Simulation summary

A surface Ir atom (bonded to 9 Ir, and to 2 C of the adsorbate; 0.2 Å above the adsorbate-free surface's top heavy atom) beside intact adsorbed hexafluoroacetylacetone (enol) on clean Ir(111) surface (surface coverage 0.98 nm⁻²) was studied in r2SCAN ΔSCF on r2SCAN+rVV10 geometries (remark: its lab check passed, but had no case like this), where its binding energy E$_{b}$ of the iridium 4f7/2 level with respect to the Fermi energy after calibration to one experimental line equals 60.74 eV, its binding energy offset of the iridium 4f7/2 photoemission peak from the substrate's own peak equals -0.07 eV, its Ir 4f7/2 XPS shift due to initial-state effects, measured from the substrate's own peak equals -0.31 eV and its final-state contribution to the Ir 4f7/2 core-level shift relative to the substrate peak equals 0.24 eV.